Computed values

With r2SCAN, we obtain for YIrZn (Pnma) a DOS(EF) (with SOC) of 0.48 per eV per atom and a cohesive energy including spin-orbit coupling of 4.71 eV/atom. With r2SCAN, we obtain for monoclinic CuAgAu (C2/m, #12) a DOS(EF) (with SOC) of 0.26 per eV per atom. Calculations on orthorhombic TaRuSe4 (Pmn21, #31) with r2SCAN+rVV10 yield a DOS(EF) (with SOC) of 0.15 per eV per atom. Calculations on TaFe5Al4 (P4/mmm) with r2SCAN yield a DOS(EF) (with SOC) of 0.35 per eV per atom and a cohesive energy including spin-orbit coupling of 4.68 eV/atom.